First-principles data

Crystal  System  Theory  Result
tetragonal Hf0.5Zr0.5O2 (P42/nmc)  epitaxially strained to the (101) plane of the polar phase at 0% biaxial strain, in its own lowest-energy orientation, single Hf16Zr16O64 SQS  r2SCAN+rVV10  average bond length lav of Hf 2.138 Å
180° domain wall of (010) orientation in Hf0.857Y0.071Nb0.071O2 in its polar orthorhombic Pca2_1 structure  tetragonal component switched, polar layers matched across the boundary, locally orthorhombic Pbca, one sample of random alloy disorder on 168 sites  r2SCAN+rVV10  average hafnium bond length within a domain 2.146 Å; average yttrium bond length within a domain 2.274 Å; average niobium bond length within a domain 2.074 Å; mean bond length dav of Hf in the domain-wall layer 2.144 Å